Computed values

non-crystalline In-Ga oxide of metal composition In:Ga = 3:1, O atom (neighbours Ga at 1.91 Å (which has 4 O), Ga at 2.07 Å (5 O), In at 2.23 Å (5 O), In at 2.24 Å (7 O)), defect-free, quenched sample 5, 1 eV broadening, energy scale calibrated to ZnO's measured peak
functional: r²SCAN with a full core hole
remark: not checked against measurements; a learned potential made the glass
peak cross-section of the O K-edge absorption (1st of 3 peaks): 1.39 Mb
peak cross-section of the O K-edge absorption (2nd of 3 peaks): 0.64 Mb
peak cross-section of the O K-edge absorption (3rd of 3 peaks): 0.70 Mb

amorphous multicomponent oxide with In, Ga and Zn cations in a mole ratio of 2:1:3, O atom (of a hydroxyl; neighbours In at 2.20 Å (which has 5 O), Zn at 2.26 Å (5 O), In at 2.40 Å (6 O); H at 1.005 Å; 1.0 Å from the defect) at interstitial H (charge +1; as a hydroxyl; nearest metals In at 2.5 Å, In at 2.6 Å, Ga at 2.6 Å, Zn at 2.7 Å and In at 2.7 Å), 1 eV broadening, energy scale calibrated to ZnO's measured peak
functional: LAK with a full core hole on r²SCAN geometries
remark: not checked against measurements; a learned potential made the glass
peak cross-section of the O K-edge absorption (1st of 2 peaks): 0.78 Mb
peak cross-section of the O K-edge absorption (2nd of 2 peaks): 1.49 Mb

amorphous multicomponent oxide with In, Ga and Zn cations in a mole ratio of 4:2:3, O atom (neighbours Ga at 1.83 Å (which has 4 O), Zn at 1.96 Å (4 O), In at 2.10 Å (5 O)), defect-free, quenched sample 6, 1 eV broadening, energy scale calibrated to ZnO's measured peak
functional: r²SCAN with a full core hole
remark: not checked against measurements; a learned potential made the glass
peak cross-section of the O K-edge absorption (1st of 4 peaks): 1.19 Mb
peak cross-section of the O K-edge absorption (2nd of 4 peaks): 0.74 Mb
peak cross-section of the O K-edge absorption (3rd of 4 peaks): 0.46 Mb
peak cross-section of the O K-edge absorption (4th of 4 peaks): 0.40 Mb

non-crystalline In-Ga oxide of metal composition In:Ga = 2:1, O atom (neighbours In at 2.06 Å (which has 4 O), In at 2.06 Å (5 O), In at 2.12 Å (6 O)), defect-free, quenched sample 7, 1 eV broadening, energy scale calibrated to ZnO's measured peak
functional: r²SCAN with half a core hole
remark: not checked against measurements; a learned potential made the glass
peak cross-section of the O K-edge absorption (1st of 4 peaks): 0.98 Mb
peak cross-section of the O K-edge absorption (2nd of 4 peaks): 0.73 Mb
peak cross-section of the O K-edge absorption (3rd of 4 peaks): 1.04 Mb
peak cross-section of the O K-edge absorption (4th of 4 peaks): 0.50 Mb

amorphous multicomponent oxide with In, Ga and Zn cations in a mole ratio of 1:2:1, O atom (neighbours Ga at 1.83 Å (which has 4 O), Ga at 1.87 Å (4 O), Zn at 1.93 Å (4 O)), defect-free, quenched sample 7, 1 eV broadening, energy scale calibrated to ZnO's measured peak
functional: LAK with a full core hole on r²SCAN geometries
remark: not checked against measurements; a learned potential made the glass
peak cross-section of the O K-edge absorption (1st of 2 peaks): 1.26 Mb
peak cross-section of the O K-edge absorption (2nd of 2 peaks): 0.36 Mb

amorphous multicomponent oxide with In, Ga and Zn cations in a mole ratio of 2:1:1, O atom (neighbours Ga at 1.89 Å (which has 5 O), Zn at 2.07 Å (5 O), Zn at 2.09 Å (4 O), In at 2.14 Å (5 O)), defect-free, quenched sample 6, 1 eV broadening, energy scale calibrated to ZnO's measured peak
functional: r²SCAN with a full core hole
remark: not checked against measurements; a learned potential made the glass
peak cross-section of the O K-edge absorption (1st of 2 peaks): 1.20 Mb
peak cross-section of the O K-edge absorption (2nd of 2 peaks): 0.96 Mb

amorphous multicomponent oxide with In, Ga and Zn cations in a mole ratio of 2:3:1, O atom (neighbours Ga at 1.82 Å (which has 4 O), Ga at 1.85 Å (5 O), In at 2.22 Å (6 O)), defect-free, quenched sample 3, 1 eV broadening, energy scale calibrated to ZnO's measured peak
functional: r²SCAN with a full core hole
remark: not checked against measurements; a learned potential made the glass
peak cross-section of the O K-edge absorption (1st of 2 peaks): 0.95 Mb
peak cross-section of the O K-edge absorption (2nd of 2 peaks): 1.01 Mb

amorphous phase of InGaZnO4 (3 K/ps quench), O atom (neighbours Zn at 1.88 Å (which has 4 O), Zn at 1.93 Å (4 O), Zn at 2.11 Å (4 O), In at 2.13 Å (3 O); 2.5 Å from the defect) at an O vacancy (charge 0; the missing O was bonded to 2 In and 2 Zn; nearest metals In at 1.9 Å, In at 1.9 Å, Zn at 2.2 Å, Zn at 2.3 Å and Ga at 3.4 Å), 1 eV broadening, energy scale calibrated to ZnO's measured peak
functional: r²SCAN with a full core hole
remark: not checked against measurements; a learned potential made the glass
peak cross-section of the O K-edge absorption (1st of 4 peaks): 1.05 Mb
peak cross-section of the O K-edge absorption (2nd of 4 peaks): 0.86 Mb
peak cross-section of the O K-edge absorption (3rd of 4 peaks): 0.75 Mb
peak cross-section of the O K-edge absorption (4th of 4 peaks): 0.50 Mb

non-crystalline In-Ga oxide of metal composition In:Ga = 1:1, O atom (neighbours In at 2.07 Å (which has 6 O), In at 2.16 Å (6 O), In at 2.19 Å (5 O), In at 2.21 Å (5 O)), defect-free, quenched sample 7, 1 eV broadening, energy scale calibrated to ZnO's measured peak
functional: r²SCAN with a full core hole
remark: not checked against measurements; a learned potential made the glass
peak cross-section of the O K-edge absorption (1st of 2 peaks): 1.17 Mb
peak cross-section of the O K-edge absorption (2nd of 2 peaks): 0.83 Mb

amorphous Ga-Zn oxide (Ga:Zn = 5:1), O atom (neighbours Ga at 1.91 Å (which has 4 O), Zn at 2.03 Å (4 O), Ga at 2.13 Å (5 O), Ga at 2.21 Å (5 O); 3.1 Å from the defect) at an O vacancy (charge +2; the missing O was bonded to 2 Ga and 1 Zn; nearest metals Zn at 2.2 Å, Ga at 2.4 Å, Ga at 2.9 Å, Zn at 3.3 Å and Ga at 3.3 Å), 1 eV broadening, energy scale calibrated to ZnO's measured peak
functional: r²SCAN with a full core hole
remark: not checked against measurements; a learned potential made the glass; includes a lasting rearrangement of the glass
peak cross-section of the O K-edge absorption (1st of 3 peaks): 1.67 Mb
peak cross-section of the O K-edge absorption (2nd of 3 peaks): 0.69 Mb
peak cross-section of the O K-edge absorption (3rd of 3 peaks): 0.66 Mb

Ga2O3 in the amorphous phase, O atom (neighbours Ga at 1.87 Å (which has 4 O), Ga at 1.91 Å (3 O), Ga at 1.95 Å (5 O); 3.55 Å from the defect) at an O vacancy (charge 0; the missing O was bonded to 4 Ga; nearest metals Ga at 2.0 Å, Ga at 2.1 Å, Ga at 2.3 Å, Ga at 2.3 Å and Ga at 3.1 Å), 1 eV broadening, energy scale calibrated to ZnO's measured peak
functional: LAK with a full core hole on r²SCAN geometries
remark: not checked against measurements; a learned potential made the glass
peak cross-section of the O K-edge absorption (1st of 2 peaks): 1.27 Mb
peak cross-section of the O K-edge absorption (2nd of 2 peaks): 0.78 Mb

amorphous In-Ga-Zn oxide (In:Ga:Zn = 1:3:2), O atom (neighbours Ga at 1.91 Å (which has 4 O), Zn at 1.96 Å (4 O), Zn at 2.11 Å (4 O), In at 2.20 Å (5 O); 2.18 Å from the defect) at an O vacancy (charge +2; the missing O was bonded to 3 Ga and 1 Zn; nearest metals Ga at 2.1 Å, Ga at 2.3 Å, Ga at 2.3 Å, Zn at 2.4 Å and Ga at 3.0 Å), 1 eV broadening, energy scale calibrated to ZnO's measured peak
functional: r²SCAN with a full core hole
remark: not checked against measurements; a learned potential made the glass
peak cross-section of the O K-edge absorption (1st of 3 peaks): 1.08 Mb
peak cross-section of the O K-edge absorption (2nd of 3 peaks): 0.79 Mb
peak cross-section of the O K-edge absorption (3rd of 3 peaks): 0.56 Mb

amorphous multicomponent oxide with In, Ga and Zn cations in a mole ratio of 5:1:3, O atom (neighbours Zn at 1.92 Å (which has 4 O), Zn at 2.06 Å (4 O), In at 2.13 Å (5 O), In at 2.37 Å (6 O); 2.03 Å from the defect) at an O vacancy (charge +2; the missing O was bonded to 1 In and 3 Zn; nearest metals Zn at 2.2 Å, In at 2.2 Å, Zn at 2.3 Å, Zn at 2.3 Å and In at 2.8 Å), 1 eV broadening, energy scale calibrated to ZnO's measured peak
functional: r²SCAN with a full core hole
remark: not checked against measurements; a learned potential made the glass
peak cross-section of the O K-edge absorption (1st of 3 peaks): 1.12 Mb
peak cross-section of the O K-edge absorption (2nd of 3 peaks): 0.90 Mb
peak cross-section of the O K-edge absorption (3rd of 3 peaks): 0.35 Mb

non-crystalline In-Zn oxide of metal composition In:Zn = 5:1, O atom (neighbours Zn at 2.03 Å (which has 4 O), In at 2.15 Å (5 O), In at 2.28 Å (5 O), In at 2.32 Å (5 O); 2.6 Å from the defect) at an O vacancy (charge +2; the missing O was bonded to 4 In and 1 Zn; nearest metals Zn at 2.2 Å, In at 2.5 Å, In at 2.6 Å, In at 2.7 Å and In at 2.8 Å), 1 eV broadening, energy scale calibrated to ZnO's measured peak
functional: r²SCAN with half a core hole
remark: not checked against measurements; a learned potential made the glass
peak cross-section of the O K-edge absorption (1st of 3 peaks): 1.13 Mb
peak cross-section of the O K-edge absorption (2nd of 3 peaks): 1.00 Mb
peak cross-section of the O K-edge absorption (3rd of 3 peaks): 0.51 Mb

amorphous In-Ga-Zn oxide (In:Ga:Zn = 3:2:1), O atom (neighbours In at 2.11 Å (which has 5 O), In at 2.15 Å (6 O), In at 2.22 Å (6 O), In at 2.40 Å (6 O)), defect-free, quenched sample 7, 1 eV broadening, energy scale calibrated to ZnO's measured peak
functional: r²SCAN with half a core hole
remark: not checked against measurements; a learned potential made the glass
peak cross-section of the O K-edge absorption (1st of 3 peaks): 1.16 Mb
peak cross-section of the O K-edge absorption (2nd of 3 peaks): 0.95 Mb
peak cross-section of the O K-edge absorption (3rd of 3 peaks): 0.85 Mb

amorphous In-Ga-Zn oxide (In:Ga:Zn = 2:1:2), O atom (neighbours Ga at 1.86 Å (which has 5 O), Zn at 1.89 Å (5 O), Zn at 1.90 Å (4 O); 3.94 Å from the defect) at an O vacancy (charge +2; the missing O was bonded to 3 In and 1 Zn; nearest metals Zn at 2.0 Å, In at 2.2 Å, In at 2.6 Å, Zn at 2.8 Å and In at 3.2 Å), 1 eV broadening, energy scale calibrated to ZnO's measured peak
functional: r²SCAN with a full core hole
remark: not checked against measurements; a learned potential made the glass
peak cross-section of the O K-edge absorption (1st of 6 peaks): 1.02 Mb
peak cross-section of the O K-edge absorption (2nd of 6 peaks): 0.97 Mb
peak cross-section of the O K-edge absorption (3rd of 6 peaks): 0.62 Mb
peak cross-section of the O K-edge absorption (4th of 6 peaks): 0.51 Mb
peak cross-section of the O K-edge absorption (5th of 6 peaks): 0.52 Mb
peak cross-section of the O K-edge absorption (6th of 6 peaks): 0.44 Mb